First-principles data

Ni6TiSi3Ge (Amm2) by DFT (LDA) (remark: doubtful: it includes the strain energy of another functional's geometry) -> mixing enthalpy with respect to P-6m2 Ni6TiGe4 and P-6m2 Ni6TiSi4 -6.288 meV per atom